Computed values

1. In3Al2SbAs4 [Cm]: r2SCAN atomic volume 27.2 A^3/atom
2. CuMoO4-III, Hf_Cu, 1 in 4: LC-ωPBE (remark: not the ground state; doubtful) computed widest DOS gap near the Fermi level EF 4.508 eV